Calculated properties

crystal & space group & case & functional & remark & result \\
\hline
3-atom In nanocluster on adsorbate-free beta-Mo2N(001) & - & most favorable adsorption geometry found, cluster unreacted with the surface & DFT-PBEsol & the same calculation in r2SCAN+rVV10 missed its lab check & energy gain per atom on clustering of isolated adatoms (positive if clustering is favorable) 0.07 eV; E_(N−1) + E1 − EN (adsorbed clusters and isolated adatom) 0.34 eV; Eb = (E_slab + n E_atom − E_cluster/slab)/n 3.28 eV \\
a shorted capacitor of wurtzite Al0.67Sc0.33N (0001) between Ti-ended TiN(111) electrodes & - & 8 cation planes thick, ordered alloy with zigzag chains of the rarer cation, rock-salt TiN strained to fit the film, abrupt single-domain model, polarized from bottom to top, with one added N atom in the layer of cation plane 4 from the bottom, one per 55 Å², neutral cell & r²SCAN+rVV10 & not checked against measurements; the electrode is strained by up to 5.6% & formation energy of the inserted nitrogen atom relative to N2 at 0 K, uncorrected 2.46 eV; number of electrons accepted from the defect by the atoms of the bottom electrode itself, from Bader charge analysis -0.18; Bader electron transfer ΔN (defect → top-electrode atoms) -0.04; Bader charge of the added N -1.35 e \\
the reaction HCOOH* → HCOO* + H* on Rh(111) precovered with 1.9 (MeCp) per nm² & - & 1.57 nm² cell & r²SCAN+rVV10//rev-vdW-DF2 & not checked against measurements; the slab's lower magnetic state isn't used & energy change of the surface reaction, each species adsorbed on its own -0.99 eV \\
the first transition state in the aqueous cleavage of the Si-Si bond of SiH(SiH3)(OH)-SiH3 (a cluster model of silicon) by water (helped by NH3) & - & 3 further explicit waters, etchant at 1 mol/L, associative path; at this point: Si-O forms and H transfer & ωB97M-V/SMD//B3LYP-D4 & - & Si-Si Wiberg bond order (bond to the leaving group) 0.97; intrinsic atomic orbital (IAO) charge on the Si center 0.67 e; q_IAO(leaving Si) 0.37 e; Wiberg bond order (WBO) of the forming silicon–oxygen bond 0.20 \\
silicon vacancy near the interface between SiO2 and Si(001) in model 3 & - & 7.6 Å from interface 1 into the Si, bonded to 4 Si atoms & DFT-HSE06 & one site in one model & net magnetic moment (spin only) in charge state +1 1 μB; minimum Si–Si distance across the vacancy (q = +1) 2.91 angstrom; max. Hirshfeld spin per atom (Si, q = +1) 0.45 μB \\
2×2 Al-adatom reconstruction of clean AlN(0001) & - & reaction Si2H6(g) → SiH3* + SiH3* (dissociative adsorption; SiH3 goes to the Al adatom and SiH3 to the Al rest atom) at an adatom and the nearest rest atom (bare Al and bare Al), 1.00 nm² surface cell & HSE06-D3(BJ)//r²SCAN+rVV10 & its k-points omit Γ, so the gap may be too wide; the saddle may be that of another motion & theoretical thin-slab Eg at the TS including surface states 1.88 eV \\
amorphous InGaZnO4 generated with a cooling rate of 3 K/ps & - & O atom (bonded to 3 In and 1 Zn; 2.66 Å from the defect) at an O vacancy with one H 4.4 Å away (charge +1; as H on metal; the missing O was bonded to 2 Ga and 1 Zn; the metals nearest to the vacant site are Ga at 1.8 Å, Ga at 2.0 Å, Zn at 2.7 Å, Zn at 2.9 Å and Zn at 3.2 Å) & LAK on r²SCAN geometries & such values missed their lab check; a learned potential made the glass & ¹⁷O quadrupolar coupling constant C_Q -1.38 MHz \\
monoclinic hafnium oxide & P21/c & copper–yttrium defect pair (Cu(i)–Y(Hf)), charge +1, spin 1/2, about C1 symmetry, nucleus: O with 1 Cu at 1.90 Å, 2 Hf at 2.13 to 2.14 Å and 1 Y at 2.30 Å, 1.9 Å from the atom with the most spin & PBEsol on HSE06 geometries & the sign means little, as η is near 1 & eQV_zz/h at the ¹⁷O nucleus -4.27 MHz \\
sapphire (alumina) & - & nitrogen–fluorine defect pair (N(O)–F(O)), charge -1, spin 1/2, about C1 symmetry, nucleus: O with 4 Al at 1.82 to 2.01 Å, 3.46 Å from the atom with the most spin & r²SCAN on HSE06 geometries & this charge is never the stable one; in a test radical the isotropic part was over 25% off the all-electron value & isotropic hyperfine parameter a for ¹⁷O -22.9 MHz; A_dip(¹⁷O) (A∥ = A_iso + 2A_dip) -1.30 MHz \\
H-passivated Ge(111) surface with one H per top-layer Ge & - & ordered monolayer of the alkyne C6H10 (Ge-H* + R-C≡CH → Ge-CH=CHR*, R = butyl) & optB88-vdW on rev-vdW-DF2 geometries & not checked against measurements; a small difference, which magnifies errors & grafting energy per additional molecule between grafting densities of 3.61 and 4.81 nm⁻² (negative = favourable) -2.6 eV \\
wurtzite-type AlN with magnesium substituted on 16.7% and silicon on 16.7% of the cation sites & - & (0001) film, 0% biaxial strain, Al32Mg8Si8N48 SQS cell, homogeneous polarization switching via the h-BN-like structure & r²SCAN+rVV10 & this method missed its lab check; real films switch at far lower fields & Ec (intrinsic, max. path slope, forward) 39.1 MV/cm; theoretical intrinsic coercivity from the steepest slope of the polarization-reversal path, backward 39.3 MV/cm \\
Al/Ru-terminated RuAl(110): AlH3(N(CH3)3)* -> AlH3* + N(CH3)3* & - & - & harmonic transition-state theory on rev-vdW-DF2 & this method missed its lab check on barriers; it probably has a faster way to split & log10(kf/s⁻¹) at 200 °C 6.9; log10(kf/s⁻¹) at 300 °C 8.1; log10(kf/s⁻¹) at 400 °C 9.0; log10 of the reverse rate constant in s⁻¹ at 300 °C, per site at unit coverages 8.7; log10 of the reaction probability per gas-surface collision at 300 °C 0.0 \\
interstitial O in amorphous In-Zn oxide (In:Zn = 2:1) & - & mean over sites & DD-PBE0 + transition-state theory with r²SCAN prefactors & a learned potential made the glass; not checked against measurements; it may sooner change its charge at most sites; a lower hop is often missed & decimal logarithm of the lowest-barrier hop rate per second for the O–O dimer bond shifting to another pair of O, charge 0, at 100 °C -5.7; decimal logarithm of the lowest-barrier hop rate per second for the O–O dimer bond shifting to another pair of O, charge 0, at 250 °C -0.2; decimal logarithm of the lowest-barrier hop rate per second for the O–O dimer bond shifting to another pair of O, charge 0, at 400 °C 2.8 \\
amorphous SiO2 slab bearing 4.1 OH per square nanometer of surface & - & band of the O-H stretch of weakly hydrogen-bonded OH bonded to Si (one mode per cell) at the reacting site after the step O-H* + O-Hf(NEtMe)3* → (O)2Hf(NEtMe)2* + HNEtMe (earlier: Hf(NEtMe)4 binds at O-H and loses NEtMe as HNEtMe), 1.5 nm² supercell & rev-vdW-DF2 & not checked against measurements; one small patch, and a learned potential made the glass; the product may have lower forms & out-of-plane IR intensity per cell 0.9 km/mol \\
abstraction reaction Si(CH3)4 + O → Si(CH2)(CH3)3 + OH in the gas phase & - & - & CCSD(T)//ωB97X-D3(BJ) & - & ΔH_rxn at 298 K -2.4 kJ/mol \\
CH3CH(CH2)CH3 loss from adsorbed Al(CH3CH(CH2)CH3)(Cp) to give Al(Cp)* + CH3CH(CH2)CH3* on Al-terminated NiAl(100) & - & - & harmonic transition-state theory on r²SCAN+rVV10//rev-vdW-DF2 & the same calculation in rev-vdW-DF2 missed its lab check on barriers; an adsorbate's ring lies on the surface, and has nearly left its metal & log10(kf/s⁻¹) at 200 °C 7.7; log10(kf/s⁻¹) at 300 °C 8.5; log10(kf/s⁻¹) at 400 °C 9.1; log10 of the reverse rate constant in s⁻¹ at 300 °C, per site at unit coverages 5.1 \\
splitting of adsorbed SiBrCl2 into adsorbed SiBrCl and one chlorine adatom on the silicon-terminated (210) face of HfSi (axis lengths b < c < a) & - & - & rev-vdW-DF2 & not checked against measurements & energy change of the surface reaction, each species adsorbed on its own -0.37 eV \\
(0001) face of beta-Si3N4 carrying 6.0 NH2 sites and 6.0 NH sites per nm² & - & band of the Si-N stretch of NH2 bonded to Hf and Si (4 modes per cell) at the reacting site after the step N-HfCl3* + NH3 → N-HfCl2(NH2)* + HCl (earlier: HfCl4 binds at N-H and loses Cl as HCl), 1.5 nm² supercell & r²SCAN+rVV10 & such values missed their lab check in r2SCAN+rVV10; the product may have lower forms; less sure, as it couples to atoms that were held & lowest harmonic frequency in the band 764 cm-1; harmonic wavenumber of the highest mode in the band 842 cm-1; vibrational wavenumber (harmonic, probing field normal to the surface) 829 cm-1; infrared absorption wavenumber (harmonic approx., in-plane field) 796 cm-1 \\
polar orthorhombic Hf0.5Zr0.5O2(001) thin film (space group Pca2_1) with silicon-terminated CoSi2(001) top and bottom electrodes shorted together & - & 8 cation planes thick, ordered alloy, fluorite-type CoSi2 strained to fit the film, abrupt single-domain model, polarization counted from cubic fluorite, with 1/2 O added and 1/2 H added for each outermost cation at its top interface, at the bottom electrode & PBEsol with a finer k-mesh on r²SCAN+rVV10 geometries & the same calculation in r2SCAN+rVV10 missed its lab check; the electrode is strained by up to 5.1%; an electrode reconstructed; electrons in the film probably pin an interface's barrier; includes any change in the interface's bonding & n-type SBH difference between polarization states (away from minus toward the electrode) -0.25 eV \\
Hf(NH2)F2* → HfF2* + NH2* on Hf/N-terminated HfN(100) & - & - & rev-vdW-DF2 & this method puts whole depositions too far uphill & energy change of the surface reaction, each species adsorbed on its own 0.56 eV \\
α-gallium nitride & - & substitutional ruthenium on the gallium site (Ru(Ga)), charge 0, spin 1/2, about Cs symmetry, nucleus: Ga with 4 N at 1.94 to 1.95 Å, 3.17 Å from the atom with the most spin, mean of 2 alike & r²SCAN on HSE06 geometries & - & CQ(⁶⁹Ga) -3.64 MHz; net unpaired spin inside the atomic Voronoi polyhedron 0.000 electrons \\
Ir(111) slab with a p(2×2) array of O adatoms in threefold fcc positions (¼ monolayer) & - & C atom (bonded to 2 H, N and C; one of 2 alike) of intact adsorbed HNEt2, adsorbed at an areal density of 0.98/nm² & PBEsol ΔSCF on r²SCAN+rVV10 geometries & not checked against measurements & core-level C 1s binding-energy shift (relative to C bonded to 2 H, N and C in gaseous HNEt2, after adding the adsorbate-free surface's work function) -0.51 eV \\
ferroelectric t-PbZr0.5Ti0.5O3(001) (P4mm) between (001)-oriented gold plates with no voltage across them & - & 17 cation planes thick, ending in PbO, ordered alloy, fcc Au strained to fit the film, abrupt single-domain model, at the interface that the polarization points toward & r²SCAN+rVV10 & not checked against measurements & interlayer spacing between the last cation layer of the film and the first electrode layer 2.66 angstrom; interface-plane rumpling on the electrode side 0.14 angstrom; areal charge density σ of the nearer electrode half from Bader analysis -1.67 e/nm²; avg. Bader charge, outermost film O -1.22 e; signed distance from the film's outermost cation plane to its outermost oxygen atom (outward positive) -0.27 angstrom \\
reaction Ru(Me-amd)2(CO)2* → Ru(Me-amd)2(CO)* + CO* on Ru(10-15) precovered with 10.6 B per nm² & - & 1.69 nm² cell, Me-amd: N,N'-dimethylacetamidinate & harmonic transition-state theory on RPBE//rev-vdW-DF2 & the surface itself rearranges; a bond is so stretched that an adsorbate may be little more than its pieces; the barrier may be far too high, as the path may not begin at the reactant's lowest pose; the saddle has no imaginary mode on a rigid slab; the search may have missed a lower arrangement of the layer; may be too fast, as any rise to the separated fragments isn't counted & log10(kf/s⁻¹) at 200 °C 7.0; log10(kf/s⁻¹) at 300 °C 7.9; log10(kf/s⁻¹) at 400 °C 8.6 \\
the reaction CH2C(OH)CHCO* → CH2C(O)CHCO* + H* on Pt(111) & - & - & r²SCAN+rVV10//rev-vdW-DF2 & the same calculation in rev-vdW-DF2 missed its lab check & activation energy from the adsorbed reactant 0.63 eV; transition-state energy relative to the gas-phase reactant -2.74 eV \\
amorphous HfSiO4 & - & reaction Hf-O + H2S → Hf-SH + H-O of one molecule with one Hf-O bond, at one 2.02 Å bond picked as typical, with the attacked Hf bonded to 6 O, and the leaving O to 3 Hf at angles of 113° and 147° to the bond & PBE0-D3(BJ) on r²SCAN+rVV10 geometries & barely checked against measurements; a learned potential made the glass; other bonds change too; probably about 0.2 eV too low, to judge by coupled cluster on molecules; the search is unsure in glasses with a metal; includes the molecule's move from another atom, where it may react more easily; the attacked bond doesn't fully break & transition-state energy above the molecule's lowest state beside the bond 0.86 eV \\
aqueous cleavage of the Si-O bond of Si(CH=CH2)(CH3)2-OSiH3 (a cluster model of a silylated oxide or low-k film) by acid hydrolysis with H3O⁺ & - & direct mechanism with no adduct intermediate, 3 additional explicit waters, etchant concentration 1 mol/L & ωB97M-V/SMD//B3LYP-D4 & this method missed its lab check; probably too high, as the hydronium must stay beside the bond & gas-phase electronic contribution to ΔG‡ at 25 °C 30.0 kJ/mol; implicit solvation term in ΔG‡ (25 °C) 10.6 kJ/mol; ZPE contribution to ΔG‡ at 25 °C 0.8 kJ/mol; thermal enthalpy part of the Gibbs energy barrier at 25 °C 2.8 kJ/mol; entropy correction (-TΔS) to the Gibbs activation energy at 25 °C 47.2 kJ/mol \\
amorphous In-Ga oxide (In:Ga = 1:5) & - & O atom (bonded to 3 Ga; 3.54 Å from the defect) at an O vacancy (charge +2; the missing O was bonded to 3 Ga; nearest metals Ga at 1.8 Å, Ga at 1.9 Å, Ga at 3.3 Å, Ga at 3.5 Å and Ga at 3.6 Å) & DFT-r2SCAN & such values missed their lab check; a learned potential made the glass; includes a lasting rearrangement of the glass & ¹⁷O quadrupolar coupling constant C_Q 5.01 MHz; asymmetry parameter of the nuclear quadrupole interaction 0.17 \\
anatase TiO2 (I41/amd) doped with Cl on 3.12% of the O sites (1.8×10²¹ cm⁻³) & - & neutral-dopant supercell, cell held at the pristine r2SCAN lattice, mirror-only site symmetry, spin-orbit coupling omitted & DFT-r2SCAN & the same calculation in HSE06 missed its lab check & rigid-band optical mass m*_opt along c of the undoped crystal at matched electron density 13.7 mₑ; m*_opt ⊥ c (undoped host, rigid bands, same n) 0.760 mₑ \\
hexagonal La2O3 & P-3m1 & F on O's site next to a vacancy of O, charge -1, spin 1, on the O site with 6 La at a mean 2.73 Å and the O site with 4 La at a mean 2.39 Å, about Cs symmetry, nucleus: La with 7 O at 2.36 to 2.78 Å, 5.37 Å from the atom with the most spin, mean of 2 alike & DFT-HSE06 & hardly checked against measurements for such a metal; the orbital term is left out, and may be large; the isotropic part lacks core polarization & smallest-magnitude principal value of the ¹³⁹La hyperfine tensor -6.19 MHz; principal ¹³⁹La hyperfine coupling of second-largest magnitude -7.94 MHz; lanthanum-139 principal hyperfine constant Azz (largest in magnitude) -8.18 MHz \\
six-coordinate site of α-AlF3(01-12) & - & reaction Al(PEt3)* + 3 F* → Al vacancy + AlF3(PEt3)(g) at a top Al atom (originally bonded to 6 F), surface unit cell of 1.92 nm² & RPBE//r²SCAN+rVV10 & not checked against measurements; a state may be metastable & E_des of the etch product 2.31 eV \\
CuAl2(001) surface reaction AlH(CH3)2* → Al(CH3)2* + H* (θ phase, Al-terminated slab, 6.8 at./nm² of preadsorbed I) & - & 1.46 nm² surface supercell & harmonic transition-state theory on optB88-vdW//rev-vdW-DF2 & the same calculation in rev-vdW-DF2 missed its lab check on clean surfaces' barriers; the surface itself rearranges; the layer rearranges into a higher form than its reference, and a lower one may exist & log10 of the reverse rate constant in s⁻¹ at 300 °C, per site at unit coverages 3.3 \\